{"compound": "(CH3)3CNH2(ad) → CH3C(CH2)(CH3)NH2(ad) + H(ad) on Cp/Rh(111) (Cp precoverage 1.9 × 10¹⁴ cm⁻²)", "system": "surface cell area 1.57 nm²", "method": "harmonic transition-state theory on r²SCAN+rVV10//rev-vdW-DF2", "remark": "the same calculation in rev-vdW-DF2 missed its lab check on clean surfaces' barriers; the slab's lower magnetic state isn't used; may be too fast, as any rise to the separated fragments isn't counted", "log10(k_f/s⁻¹) at 200 °C": 5.7, "log10(k_f/s⁻¹) at 300 °C": 6.9, "log10(k_f/s⁻¹) at 400 °C": 7.7}
{"compound": "surface reaction CH2C(O)O_ads → CHC(O)O_ads + H_ads on single-crystal Ir(100)", "method": "harmonic transition-state theory on RPBE//rev-vdW-DF2", "log10(k_f/s⁻¹) at 200 °C": 10.7, "log10(k_f/s⁻¹) at 300 °C": 11.2, "log10(k_f/s⁻¹) at 400 °C": 11.6, "base-10 logarithm of the per-site reverse rate constant in s⁻¹ at 300 °C and unit coverages": 6.5}